HSE12 run on Pb2SeTe(110) surface (P2/m), 11.5 Å thin film finished: VBM depth below vacuum = 5.11 eV
DFT-LDA run on SrTeO4(001) surface (C2/c), 6.2 Å thin film finished: VBM depth below vacuum = 6.37 eV
PBE0@PBE run on vacancy-ordered double perovskite Cs2SnBr6(111) surface, 12.5 Å thin film finished: VBM depth below vacuum = 7.52 eV
r²SCAN run on CdSbO2Cl (P21/m), (110) surface, 6.6 Å film finished: VBM depth below vacuum = 6.66 eV
GGA-PBEsol run on In2AlAs3(100) surface (C2), 12.6 Å thin film finished: VBM depth below vacuum = 5.05 eV
HISS run on CdI2-type SiS2 (P-3m1), atomically thin sheet, N = 3 layers finished: VBM depth below vacuum = 7.41 eV
r²SCAN run on AuTlBr4 (C2/m), atomically thin sheet, N = 2 layers finished: VBM depth below vacuum = 6.90 eV
r²SCAN run on CaSe2O5 (C2/c), (001) surface, 5.4 Å film finished: VBM depth below vacuum = 6.72 eV
GGA-PBEsol run on In8TeS2Se5, atomically thin sheet (remark: doubtful) finished: VBM depth below vacuum = 5.76 eV
rev-vdW-DF2 run on LiBa2AgP2(11-20) surface (P-6m2), 4.4 Å thin film finished: VBM depth below vacuum = 2.85 eV
HISS run on RbLiBr2(100) surface (Immm), 6.4 Å thin film finished: VBM depth below vacuum = 6.94 eV
GGA-PBEsol run on CsRhSe2(11-20) surface (P-3m1), 11.6 Å thin film finished: VBM depth below vacuum = 3.04 eV
HISS run on Ca2SF2(10-11) surface (P-3m1), 9.0 Å thin film finished: VBM depth below vacuum = 2.96 eV
HSE run on CaZnAs(110) surface (C2/m), 11.6 Å thin film finished: VBM depth below vacuum = 3.33 eV
HSE12 run on Cd3ZnSTe3(11-20) surface (R3m), 8.8 Å thin film finished: VBM depth below vacuum = 6.09 eV
N12-SX run on Rb2TeSe2 (Cmc21), (110) surface, 12.7 Å film finished: VBM depth below vacuum = 4.29 eV
DFT-LDA run on Ca3Ag2F8 (P2/m), (100) surface, 20.0 Å film (remark: doubtful: the result may owe much to the strain of another method's geometry) finished: VBM depth below vacuum = 6.03 eV
r²SCAN run on Sc2Se2Te (Immm), (100) surface, 3.9 Å film finished: VBM depth below vacuum = 5.61 eV
optB88-vdW run on GaAl2As3 (Pmn21), (010) surface, 12.1 Å film finished: VBM depth below vacuum = 5.28 eV
GGA-PBEsol run on Mg2CdZnSe4(100) surface (I-42m), 14.8 Å thin film finished: VBM depth below vacuum = 5.94 eV
HISS run on Ga2GeSe(110) surface (I-42d), 10.1 Å thin film finished: VBM depth below vacuum = 5.40 eV
r2SCAN+D3(BJ)-ATM run on TiSn4S5Se5, neutral Se vacancy (site 1 of 5) in a sheet, 30-atom cell finished: VBM depth below vacuum = 5.73 eV
HSE run on Bi3InSe6(100) surface (Cmc21), 11.5 Å thin film finished: VBM depth below vacuum = 5.61 eV
rVV10 run on Ga6Se5S (Cm), atomically thin sheet, 1L (remark: doubtful) finished: VBM depth below vacuum = 6.02 eV
r2SCAN+rVV10 run on NbSe2IBr (P-1), atomically thin sheet, N = 4 layers finished: VBM depth below vacuum = 5.35 eV
DFT-LDA run on KLiTlSb (R3m), (11-20) surface, 4.7 Å film finished: VBM depth below vacuum = 3.90 eV
GGA-PBEsol run on KYTe2(10-10) surface (R-3m), 5.1 Å thin film finished: VBM depth below vacuum = 3.95 eV
GGA-PBEsol run on LaPtSbO6 (P312), (11-20) surface, 5.3 Å film finished: VBM depth below vacuum = 6.19 eV
GGA-PBEsol run on Rb2K2BeAs2, (11-20)-oriented film, thickness t ≈ 8 Å (ordered-cell indices), Mg substitution at the outermost Be sites finished: VBM depth below vacuum = 2.94 eV
GGA-PBEsol run on Cs2SeCl6(110) surface (Fm-3m), 3.6 Å thin film finished: VBM depth below vacuum = 6.68 eV
WC run on SrB2C2(101) surface (I4/mcm), 8.9 Å thin film finished: VBM depth below vacuum = 3.53 eV
SCAN run on NaAg2TlSe2(11-20) surface (P-3m1), 11.1 Å thin film finished: VBM depth below vacuum = 4.72 eV